| crystal | system | theory | remark | long-range migration barrier from the deepest site (charge +1) [eV] |
|---|---|---|---|---|
| H at an interstitial site in amorphous In-Hf-Zn oxide (In:Hf:Zn = 3:1:2 at. ratio) | 145-atom sample no. 6 | HSE06 | a learned potential made the glass; the activation energy is too high, to judge by measurements on In-Ga-Zn oxides; corrected for the glass's own relaxation | 1.70 |
| interstitial H in amorphous Sn-Zn oxide (Sn:Zn = 1:1) | 155-atom sample no. 6 | DD-PBE0 | a learned potential made the glass; the activation energy is too high, to judge by measurements on In-Ga-Zn oxides | 1.24 |